Calculated properties

With HSE06 on r²SCAN geometries, we obtain for an In atom (neighbours O at 2.09, 2.12, 2.20, 2.20, 2.27 and 2.29 Å; nearest metal Ga at 3.05 Å; 3.47 Å from the defect) at an O vacancy holding one H (charge 0; as H on metal; the missing O was bonded to 1 In, 1 Ga and 2 Zn; nearest metals Ga at 1.9 Å, Zn at 2.4 Å, Zn at 2.5 Å, In at 2.9 Å and Ga at 3.4 Å) in a-InGaZnO₄ obtained at a quenching rate of 270 K ps⁻¹ (remark: a learned potential made the glass; this form is never the stable one in HSE06) a s-like net spin within the atom's PAW radius of 0.003 electrons, a l = 1 projected spin population in the atom's PAW augmentation sphere of 0.003 electrons and a d spin density integrated over the atom's PAW sphere of 0.001 electrons.